rock-salt InN [Fm-3m], +1.5% biaxial strain in the (001) plane by LAK => energy relative to the unstrained cell 4.631 meV/atom, mean in-plane stress, positive in tension 3.973 GPa
LiBS2 [P3m1], +2% uniaxial strain along [0001], other dimensions held by rev-vdW-DF2 => energy relative to the unstrained cell 2.247 meV/atom, uniaxial stress, positive in tension 2.311 GPa